Computed values

| formula | case | functional | remark | ⟨ε<sub>∞</sub>⟩ |
|---|---|---|---|---|
| tetragonal (P42/nmc) ZrO<sub>2</sub>:Sc with Sc at a cation-site fraction of 18.8% and compensating V_O at an O-site fraction of 4.69% | σ = 0, single SQS configuration, Zr<sub>26</sub>Sc<sub>6</sub>O<sub>61</sub> | LDA | not checked against measurements | 5.43 |
| polar orthorhombic (Pca21) ZrO<sub>2</sub> with Co on 9.38% of the cation sites and compensating vacancies on 4.69% of the O sites | σ = 0, single SQS configuration, Zr<sub>29</sub>Co<sub>3</sub>O<sub>61</sub> | r²SCAN | not checked against measurements | 4.98 |
| Nb,N-codoped polar orthorhombic HfO<sub>2</sub> (Pca2₁) with Nb on 3.12% of cation sites and N on 1.56% of anion sites | σ = 0, single SQS configuration, Hf<sub>31</sub>NbO<sub>63</sub>N | PBEsol | not checked against measurements | 5.26 |
| tetragonal (P42/nmc) HfO<sub>2</sub>:Mg with Mg at a cation-site fraction of 9.38% and compensating V_O at an O-site fraction of 4.69% | σ = 0, single SQS configuration, Hf<sub>29</sub>Mg<sub>3</sub>O<sub>61</sub> | HSE06 | not checked against measurements; the tetragonal cell is distorted, and is tetragonal only on average; nearer to cubic than to tetragonal | 4.26 |
| Pca2_1 HfO<sub>2</sub>:(La,Gd) with 3.12% La and 3.12% Gd on the cation sublattice and 1.56% charge-compensating V_O on the O sublattice | σ = 0, single SQS configuration, Hf<sub>30</sub>LaGdO<sub>63</sub> | LDA | not checked against measurements | 5.13 |
| polar orthorhombic (Pca21) ZrO2 with Sr on 3.12% of the cation sites and Ta on 6.25% of the cation sites | stress-free, one quasi-random Zr29Ta2SrO64 cell | PBEsol | not checked against measurements | 5.53 |
| P21/c ZrO<sub>2</sub> with 3.12% of the cations replaced by Ba and 6.25% by Nb | σ = 0, single SQS configuration, Zr<sub>29</sub>Nb<sub>2</sub>BaO<sub>64</sub> | HSE06 | not checked against measurements | 4.59 |
| In/Nb co-substituted Pca2₁ HfO<sub>2</sub> (In on 12.5% of cation sites, Nb on 12.5% of cation sites) | σ = 0, single SQS configuration, Hf<sub>24</sub>In<sub>4</sub>Nb<sub>4</sub>O<sub>64</sub> | PBEsol | not checked against measurements | 5.39 |